First-principles data

Formula; Theory; Spin moment at the O site [Bohr magnetons]
tetragonal cesium superoxide; revPBE+D3; 0.32